Simulation summary

The band of the antisymmetric Hf-O stretch of O bonded to three Hf (the 2nd highest in wavenumber of 3 such; one mode per cell) at the reacting site before the step O-H* + (O)2HfCl2* → (O)3HfCl* + HCl (earlier: HfCl4 binds at O-H and loses Cl as HCl, then the grafted group loses Cl as HCl to another O-H; one surface proton had also moved) on hydroxylated monoclinic HfO2(001), with 7.6 bridging OH per nm² (1.1 nm² cell) was studied in DFT (PBEsol) (remark: not checked against measurements), where its infrared intensity (per cell, field normal to the surface) equals 1.3 km/mol.
the gas-phase reaction Fe(Me-amd)3 + H2O → Fe(OH)(Me-amd)2 + HMe-amd (Me-amd: N,N'-dimethylacetamidinato) was studied in ωB97M-V//PBE0-D3(BJ) (remark: not checked against measurements; a ground state's spin is unsure), where its Gibbs energy of reaction at 298 K and 1 bar equals -4 kJ/mol, its Gibbs energy of reaction at 500 K and 1 bar equals -17 kJ/mol and its Gibbs energy of reaction at 700 K and 1 bar equals -31 kJ/mol.
An O atom (bonded to 3 In and 1 Ga; 3.51 Å from the defect) at an O vacancy with one H 3.3 Å away (charge -1; as H on metal; the missing O was bonded to 2 In and 2 Zn; the metals nearest to the vacant site are In at 1.6 Å, Zn at 1.8 Å, Zn at 2.0 Å, Zn at 2.3 Å and Zn at 3.6 Å) in non-crystalline In–Ga–Zn oxide with [In]:[Ga]:[Zn] = 5:1:6 was studied in LAK on r²SCAN geometries (remark: such values missed their lab check; a learned potential made the glass; it may ionize in a larger cell; metals trap two of the electrons, and in HSE06 such forms are almost never as stable as charge +1), where its quadrupole coupling C_Q of ¹⁷O equals 2.00 MHz.
Within PBEsol ΔSCF on r²SCAN+rVV10 geometries, a surface Co atom (bonded to 7 Si, and to Hf of the adsorbate; 0.6 Å below the adsorbate-free surface's top heavy atom; one of 3 alike) beside intact adsorbed HfCp(NMe2)3 on Si-terminated bare CoSi2(111) surface (outermost trilayer Si-Co-Si) (coverage 0.91 per nm²) (remark: its lab check passed, but had no case like this; partly dissociated, with a bond stretched by over 18%) is found to have a core-level Co 2p3/2 binding-energy shift (relative to the substrate's own line) of -0.14 eV.
gallium interstitial in amorphous LaAlO3 (charge +3, Fermi level at mid-gap, mean over cells' lowest sites) was studied in r²SCAN+rVV10 on r²SCAN geometries (remark: not checked against measurements; a learned potential made the glass; the glass settled further in some cells), where its solution energy (against bulk Ga) equals -0.20 eV and its solution energy (against a free Ga atom) equals -3.23 eV.
Within harmonic transition-state theory on RPBE//rev-vdW-DF2, the bond-breaking step H2O* → OH* + hydrogen adatom on ruthenium (10-15) with a preadsorbed C2H5 density of 5.9 nm⁻² (1.35 nm² cell) (remark: the layer has a lower arrangement that the search missed; the search may have missed a lower arrangement of the layer; any barrier to entering the layer is left out) is found to have a log10 of the reaction probability per collision from the gas (300 °C, if the layer doesn't block it) of -12.4.
Within r2SCAN meta-GGA, an O atom (bonded to 3 In; 3.79 Å from the defect) at interstitial H (charge +1; as a hydroxyl; nearest metals In at 2.6 Å, In at 2.7 Å, In at 2.7 Å, In at 2.8 Å and In at 2.8 Å) in amorphous InZnO_x (In/Zn = 5/1) (remark: not checked against measurements; a learned potential made the glass; without the cell's charged background, about 0.2 eV higher per unit of positive charge; with the core hole its sign may differ) is found to have an initial-state O 1s binding-energy shift (relative to its element's mean in the defect-free film) of -0.47 eV and an initial-state O 1s binding-energy shift (relative to the same atom without the defect) of 0.04 eV.
anion-doped polar o-Hf0.5Zr0.5O2 with 3.12% of the anion sites occupied by N and 1.56% of the O sites vacant as charge compensation ((111) film at -2% biaxial strain, one quasi-random Hf16Zr16O61N2 cell, uniform polarization reversal with the polar and spacer layers swapping roles) was studied in DFT (PBEsol) (remark: the same calculation in r2SCAN+rVV10 missed its lab check; real films switch at far lower fields), where its intrinsic coercive field from the path's steepest slope (forward) equals 9.2 MV/cm and its intrinsic coercive field from the path's steepest slope (backward) equals 6.1 MV/cm.
Within HSE06 on r²SCAN geometries, an O atom (neighbours Ga at 1.91 Å (which has 5 O), In at 2.00 Å (5 O), In at 2.11 Å (6 O); 2.51 Å from the defect) at interstitial H (charge -1; as H on metal; nearest metals In at 1.8 Å, In at 1.9 Å, In at 2.9 Å, In at 3.0 Å and Ga at 3.7 Å) in amorphous InGaO_x (In/Ga = 2/1) (remark: such values missed their lab check; a learned potential made the glass; usually not the lowest form at this charge; the sign means little, as η is near 1) is found to have a quadrupole coupling C_Q of ¹⁷O of 4.80 MHz and a field-gradient asymmetry η of 0.99.
Within PBEsol on r²SCAN+rVV10 geometries, a zero-bias MIM junction of FE HfO2(111) (Pca2_1) with Ru(0001) on both sides (6 cation planes thick, hcp Ru strained to fit the film, abrupt single-domain model, polarization counted from cubic fluorite, with 1/2 N added for each outermost cation at its top interface, at the top electrode) (remark: the same calculation in r2SCAN+rVV10 missed its lab check; includes any change in the interface's bonding) is found to have a change in the electron barrier on polarization switching (pointing away from the electrode minus toward it) of -0.04 eV.
Within HSE06 on r²SCAN geometries, As substituting for Si at the Si-core Lomer edge dislocation in SiC [F-43m] (Burgers vector 1/2⟨110⟩, line along ⟨110⟩, glide plane (001), core structure: 5/7 ring, one defect per 12.3 Å of line) (remark: not checked against measurements; the crystal between the cell's cores is strongly sheared) is found to have a most stable charge state (at the core, Fermi level at mid-gap) of 1 e and a most stable charge state (in the bulk, Fermi level at mid-gap) of 1 e.
Within r²SCAN on r²SCAN+rVV10 geometries, an I atom (bonded to 4 Cu of the surface; one of 2 alike) of reacted SiH2I2 (split into SiH2 (on Cu) and 2 × I (on Cu)) on clean Cu(100) surface (coverage 0.99 per nm²) (remark: other products may be lower) is found to have a Bader charge of I (ground state) of -0.32 e, a Bader charge of I (with the core hole, counting its charge) of 0.03 e and an adsorbate's gain of Bader electrons with the core hole (which overstates the charge transfer) of 0.73.